Simulation summary

Crystal & Symmetry & Case & Method & Remark & Result \\
\hline
a-In-Zn-O (cation ratio In:Zn = 5:1) & - & In atom (neighbours O at 2.05, 2.07, 2.16, 2.17 and 2.22 Å; nearest metal Zn at 2.91 Å; 4.12 Å from the defect) at interstitial H (charge 0; as H on metal; nearest metals Zn at 1.7 Å, In at 2.1 Å, In at 3.0 Å, In at 3.1 Å and In at 3.2 Å) & r2SCAN & a learned potential made the glass; the structure isn't a minimum in HSE06; this method's Ga and In couplings were 30 to 70% too small in two measured radicals; the isotropic part lacks core polarization; this form is never the stable one in HSE06 & isotropic hyperfine constant A$_{iso}$ of ¹¹⁵In -44.1 MHz; principal ¹¹⁵In hyperfine coupling constant of least magnitude -42.0 MHz; principal ¹¹⁵In hyperfine coupling constant of intermediate magnitude -44.7 MHz; principal value of A(¹¹⁵In) with the largest magnitude -45.6 MHz \\
reaction cyclo[CH(SiH2)CHCHCHCH]* → cyclo[CH(SiH)CHCHCHCH]* + H* on Si-terminated TiSi(210) (axes b < c < a) & - & - & optB88-vdW//rev-vdW-DF2 & not checked against measurements & Δ$_{r}$E for separately adsorbed species 0.07 eV \\
tetragonal Nb$_{5}$Ge$_{3}$ & - & r2SCAN structure & LAK + Boltzmann transport with a constant mean free path & not checked against measurements & relative resistivity change in a transverse magnetic field (orbital effect, averaged over three axes, B times mean free path of 100 T nm) 4.6 %; relative resistivity change in a transverse magnetic field (orbital effect, averaged over three axes, B times mean free path of 1000 T nm) 72 %; orbital Δρ$_{∥}$/ρ$_{0}$ averaged over three axes at Bℓ = 100 T·nm 1.8 %; orbital Δρ$_{∥}$/ρ$_{0}$ averaged over three axes at Bℓ = 1000 T·nm 24 % \\
zinc-blende GaAs & F-43m & Ir on Ga's site & DD-RSH-CAM & - & zero-phonon line energy E$_{ZPL}$ for capture of a hole by the defect with charge -1 1.04 eV; Franck-Condon shift d$_{FC}$ for capture of a hole by a center of charge -1 0.17 eV; average vibrational quantum for hole capture by a center of charge -1 22 meV; lower bound on the HR factor for hole capture at charge -1 7.5; ΔE$_{b}$ (classical, nonradiative hole capture, q = -1) 1.14 eV; photoluminescence peak energy for radiative recombination of a valence-band hole with the defect in charge state -1 0.87 eV \\
complexation equilibrium [Cu(H$_{2}$O)$_{6}$]²⁺ + C$_{3}$H$_{6}$NO$_{3}$⁻ ⇌ [Cu(C$_{3}$H$_{6}$NO$_{3}$)(H$_{2}$O)$_{4}$]⁺ + 2 H$_{2}$O in water & - & ligand, in any protonation state: L-serinate & LC-ωPBE-D3(BJ)/SMD//B3LYP-D4 with no outer waters & the same calculation in ωB97M-V/SMD missed its lab check; the method's mean absolute error on like measurements is 8.8 log units & log10 of the stability constant at 25 °C 20.4 \\
am-SiO$_{2}$ with a surface concentration of 4.1 Si-CH$_{3}$ moieties per nm² & - & C atom (in a molecule with no bond to the surface; bonded to 3 H and C; one of 4 alike) of intact adsorbed Zr(NEtMe)4, coverage 0.69 per nm² & HSE06 ΔSCF on r2SCAN+rVV10 geometries & its lab check passed, but had no case like this; one small patch, and a learned potential made the glass & C 1s core-electron binding energy (CEBE) from the adsorbate-free substrate's vacuum level on a scale anchored to one measured line 289.26 eV \\
amorphous InGaZnO4 of low density (5.53 g/cm³) & - & In atom (bonded to 6 O; 2.89 Å from the defect) at an O vacancy (charge 0; the missing O was bonded to 2 In, 1 Ga and 1 Zn; nearest metals Ga at 1.4 Å, Zn at 1.6 Å, In at 2.5 Å, In at 2.9 Å and Ga at 3.1 Å) & r2SCAN & such values missed their lab check, which had only other elements; a learned potential made the glass & ¹¹⁵In nuclear quadrupole coupling constant (C_Q) 240 MHz; quadrupolar asymmetry parameter η$_{Q}$ 0.56 \\
TaSi$_{2}$ & No. 180 & 0.2 at.% excess Ta & RPBE + dilute-defect thermodynamics & the same calculation in r2SCAN missed its lab check on diffusion in compounds; a lower path may exist & in-plane (⟂ c) effective diffusion activation energy at 300 °C, Ta vacancy mechanism, including formation and migration terms 8.54 eV; E$_{a}$ = E$_{f}$ + E$_{m}$ for diffusion in the ab plane mediated by Si antisite-vacancy pairs at 300 °C, effective value 13.56 eV; total effective activation energy for diffusion perpendicular to the c axis by vacancy pairs (divacancies) at 300 °C, formation plus migration 7.16 eV; basal-plane apparent activation energy for diffusion by the Ta interstitial mechanism at 300 °C, formation plus migration 5.52 eV \\
the 180° domain wall on (21-30) in wurtzite Ga0.565Sc0.435N & - & an IDB* with a kink every 2½ cells, whose step moves those kinks, one random arrangement of 216 sites & PBEsol on r2SCAN+rVV10 geometries & not checked against measurements & γ$_{DW}$ 196 mJ/m² \\
the reaction Ti(CH3)2* + H* → Ti(CH3)* + CH4* on Si-terminated C49-TiSi2(021) (axes a < c < b) & - & - & harmonic transition-state theory on rev-vdW-DF2 & this method missed its lab check on barriers; a bond is so stretched that an adsorbate may be little more than its pieces; the barrier may be far too high, as the path may not begin at the reactant's lowest pose; the path may not begin at the reactant's pose & lg(k$_{f}$/s⁻¹) at 200 °C, site-normalised, unit coverages 2.3; lg(k$_{f}$/s⁻¹) at 300 °C, site-normalised, unit coverages 4.4; lg(k$_{f}$/s⁻¹) at 400 °C, site-normalised, unit coverages 5.8 \\
a-InGaZnO (In:Ga:Zn = 5:1:3) & - & O atom (bonded to 3 In and 1 Zn; 3.32 Å from the defect) at an O vacancy holding one H (charge -1; as H on metal; the missing O was bonded to 2 In, 1 Ga and 1 Zn; nearest metals In at 1.8 Å, In at 1.9 Å, In at 2.7 Å, In at 3.3 Å and Ga at 3.6 Å) & HSE06 on r2SCAN geometries & such values missed their lab check; a learned potential made the glass; it may ionize in a larger cell; metals trap two of the electrons, and in HSE06 such forms are almost never as stable as charge +1 & ¹⁷O QCC (C_Q) -1.96 MHz \\
Si$_{4}$O$_{5}$N$_{2}$/Si(001) & - & O atom (bonded to 2 Si at 1.59 to 1.76 Å with an angle of 162°; 2.2 Å from the defect's centre; 2.5 Å into the amorphous Si4O5N2 from the interface) at interstitial H (charge -1; 4.2 Å into the amorphous Si4O5N2 from the interface) in a stack & r2SCAN ΔSCF on HSE06 geometries & atoms' shifts narrowly missed their lab check; one small model of the interface & O 1s chemical shift from the average binding energy in the bulk-like region of the amorphous Si$_{4}$O$_{5}$N$_{2}$ in the absence of the defect -1.76 eV \\
In$_{2}$O$_{3}$ (amorphous) & - & O atom (bonded to 3 In; 3.64 Å from the defect) at an O vacancy holding two H (charge 0; as two H on metals; the missing O was bonded to 4 In; nearest metals In at 2.0 Å, In at 2.1 Å, In at 2.9 Å, In at 3.2 Å and In at 3.6 Å) & HSE06 on r2SCAN geometries & such values missed their lab check; a learned potential made the glass; the structure isn't a minimum in HSE06 & ¹⁷O QCC (C_Q) 5.48 MHz \\
cation-codoped polar orthorhombic HfO$_{2}$ containing Gd (3.12% of cation sites) and Nb (3.12% of cation sites) & - & stress-free, one quasi-random Hf30GdNbO64 cell, uniform polarization reversal with the polar and spacer layers swapping roles & LDA & not checked against measurements; another path to the same state is lower & ferroelectric switching barrier 128.5 meV per formula unit \\
SiGe (F-43m) at a substitutional Ga doping level of 3.7×10²⁰ cm⁻³ (Ge-site dopant fraction x = 1.56%) & - & ordered alloy, periodic array of neutral dopants, at the undoped r2SCAN lattice, no spin-orbit coupling & r2SCAN & the same calculation in HSE06 missed its lab check & calculated ΔE$_{g}$ on doping (host-like band edges) -0.035 eV \\
MgO & Fm-3m & P on O's site, net spin 1 μB at charge +2 and 2 μB at charge +1 & HISS & one charge is never the lowest (negative U); a lower electronic state was found; one vibration describes it poorly; such values missed their lab check & S (q = +2, from the q = +1 geometry) 27; effective harmonic phonon energy of the q = +2 potential energy curve in the +2/+1 configuration coordinate diagram 75 meV; S (q = +1, from the q = +2 geometry) 88; effective harmonic phonon energy of the q = +1 potential energy curve in the +2/+1 configuration coordinate diagram 38 meV; PL FWHM (0 K, electron capture, initial charge +2) 0.70 eV \\
regular Si-O bond near the interface of SiO2 on the polar faces of 4H-SiC & - & 0.1 Å into the amorphous SiO2 from interface 1, the Si face, (0001), of 4H-SiC against SiO2, total charge 0, reaction: Si-O + H2 → Si-H + H-O & r2SCAN+rVV10 & one path at one site in one model; not checked against measurements & reverse reaction barrier 0.78 eV \\
gaseous RhOBr⁺ & - & quartet, cation of: bromooxorhodium & ωB97X-D3(BJ) & a ground state's spin is unsure & harmonic frequency 1 of 3 (lowest to highest) 175 1/cm; harmonic frequency 2 of 3 (lowest to highest) 285 1/cm; harmonic frequency 3 of 3 (lowest to highest) 968 1/cm \\
an isolated pair of neutral S and Ga atoms & - & lowest electronic state found, the interaction energy over the bare nuclei's repulsion & scalar-relativistic r2SCAN & not checked against measurements & screening function φ(1.8 Å) -0.000740; screening function φ(2 Å) -0.00107 \\
Si & - & Ti$_{\mathrm{i}}$, charge +1, 3 unpaired electrons, no free-carrier scattering, 1e20 defects/cm³ & HSE06 (partly with r2SCAN force constants) + T-matrix and Boltzmann transport & the same calculation in r2SCAN missed its lab check on dopants that give free carriers; leaves out scattering by the defect's spin or reorientation & lattice contribution to thermal conductivity at 300 K including boundary scattering with L$_{b}$ = 20 nm 13.4 W/(m·K); lattice contribution to thermal conductivity at 300 K including boundary scattering with L$_{b}$ = 100 nm 27.1 W/(m·K); lattice contribution to thermal conductivity at 300 K including boundary scattering with L$_{b}$ = 1000 nm 49.0 W/(m·K) \\
clean TiO$_{2}$ anatase (101) & - & ordered monolayer of the thiol C18H38S (R-SH → RS* + H*, R = octadecyl, H* on a surface anion), 3.45 molecules per nm², 2 per cell & r2SCAN+rVV10 on rev-vdW-DF2 geometries & this kind of calculation missed its lab check; such changes were mostly too negative; protons moved, so the layer isn't quite the equation's product & work function shift ΔΦ on coating (vacuum-level step, excluding band bending) -1.74 eV \\
O2 adsorbed on Si-terminated NiSi2(111) & - & - & rev-vdW-DF2 & this method missed its lab check; some starts fell apart, so it may be short-lived & adsorption energy ΔE$_{ads}$ (exothermic negative) -1.91 eV; ΔE$_{f}$ [H$_{2}$O(g)/H$_{2}$(g) reference] 2.94 eV \\
overlayer of NH$_{2}$ on Al-terminated Al$_{3}$Ta(110) & - & 1.4 nm² cell & optB88-vdW//rev-vdW-DF2 & not checked against measurements; the surface itself rearranges; at best metastable in rev-vdW-DF2; may be far too high, as forms that rebuild the surface were set aside & average formation energy per adsorbed species at 15.8 per square nanometre, relative to NH$_{3}$ and H$_{2}$ in the gas phase -0.37 eV \\
gaseous B(NHMe)3 & - & name: tris(methylamino)borane & ωB97X-D3(BJ) & - & center–ligand internuclear distance R(B–N) 1.432 Å; θ(N–B–N) 120 ° \\